Simulation summary

We ran HSE06 on monoclinic Cs₂LiBiO₃ in P2₁/m and found that its theoretical smallest direct gap is 3.87 eV, its theoretical band gap including spin-orbit coupling is 3.85 eV, its mass density is 4.93 g/cm3 and its energy above the lowest-energy combination of other phases is 16 meV/atom.